K2NaLuF6 in I4/m by HISS+SOC => volume 16.3 A^3/atom
tetragonal InGa2P2As in I-4m2, no. 119, 2 GPa by PET-MAD-S 1.6 (machine-learned potential) => volume 22.3 A^3/atom
spinel Ni2GeO4, 8 GPa by r²SCAN+rVV10 => volume 9.5 A^3/atom
rhombohedral Al6Si5 in R-3c, no. 167 by r²SCAN => volume 19.3 A^3/atom
hexagonal Hf2N2Se in P63/mmc, no. 194, +1.5% biaxial strain parallel to (0001) by r²SCAN => volume 15.2 A^3/atom
Hf5Pd in P4/mmm by r²SCAN-L => volume 20.9 A^3/atom
trigonal Hf2Zr2P in P-3m1, no. 164 by r²SCAN => volume 21.6 A^3/atom
rhombohedral KIBr2 in R-3m, no. 166 by SevenNet-l3i5 (machine-learned potential) => volume 49.3 A^3/atom
trigonal Ga2AlAsSb2 in P3m1, no. 156, uniaxially strained by +1.5% along [0001] by GGA-PBEsol => volume 27.1 A^3/atom
orthorhombic Ba2Cu3S5 in Cmmm, no. 65, +1% biaxial strain parallel to (001) by PET-MAD-S 1.6 (machine-learned potential) => volume 24.2 A^3/atom
orthorhombic BaAgZn2Ga in Imm2, no. 44 by PET-OMAD-S (machine-learned potential) => volume 21.9 A^3/atom
K2NaLiSe2 in P-4m2 by GGA-PBEsol => volume 26.1 A^3/atom
NaICl2 in C2/c by DFT-LDA => volume 26.3 A^3/atom
AgCuPS4 in I-4, -4.5% biaxial strain in the (001) plane by GGA-PBEsol => volume 20.4 A^3/atom
monoclinic Ag2Al2S3Te in C2, no. 5 by GGA-PBEsol => volume 22.7 A^3/atom
tetragonal AgRh2Si in P4/mmm, no. 123 by MACE-MPA-0 (machine-learned potential) => volume 14.5 A^3/atom